Calculated properties

1. adsorbed MoCl4 on Mo(110) with preadsorbed NH at 10.7 per nm², 1.12 nm² of surface per periodic cell: RPBE//rev-vdW-DF2 (remark: the same calculation in rev-vdW-DF2 missed its lab check on clean surfaces; the layer rearranges into a higher form than its reference, and a lower one may exist; an adsorbed state may be short-lived; it may split as it lands) adsorption energy penalty vs. the clean surface (positive = weaker binding) 3.54 eV